We ran r2SCAN meta-GGA on the (01$\bar{1}$2) surface of Rb$_{3}$Mo$_{2}$N$_{5}$ (R$\bar{3}$c) (remark: may be polar) and found that its specific surface energy is 0.7 J/m².
When the (100) surface of SnGe4Se5 (Pnma) is calculated with r2SCAN+rVV10, the specific surface energy is 0.3 J/m².
When the (0001) surface of MgBe$_{2}$V$_{2}$O$_{8}$ (P$\bar{3}$) is calculated with r2SCAN meta-GGA, the specific surface energy is 0.7 J/m².
When the (01-12) surface of NiMn2GaO6 (P1) is calculated with r2SCAN meta-GGA, the specific surface energy is 1.1 J/m².
When the (0001) surface of Mg6SnO3 (P-3m1) is calculated with r2SCAN meta-GGA, the specific surface energy is 0.4 J/m².
When the (120) surface of Zr$_{2}$O (Pnnm) is calculated with r2SCAN meta-GGA, the specific surface energy is 1.8 J/m².
We ran r2SCAN meta-GGA on the (100) surface of La$_{4}$HfTiNb$_{2}$O$_{6}$N$_{6}$ (P1) and found that its specific surface energy is 1.3 J/m².
We ran r2SCAN+rVV10 on the (11-20) surface of NaPrSnSe3 (P3m1) and found that its specific surface energy is 0.7 J/m².
We ran r2SCAN meta-GGA on the (0001) surface of Na4F (R-3m) and found that its specific surface energy is 0.3 J/m².
When the (10$\bar{1}$0) surface of In$_{2}$Sn (P$\bar{3}$m1) is calculated with r2SCAN+rVV10, the specific surface energy is 0.5 J/m².
We ran r2SCAN meta-GGA on the (0001) surface of Ni3Ge (P63/mmc) (no spin) and found that its specific surface energy is 1.7 J/m².
We ran r2SCAN meta-GGA on the (010) surface plane of B$_6$CuSe$_2$ (Aea2) and found that its specific surface energy is 0.1 J/m².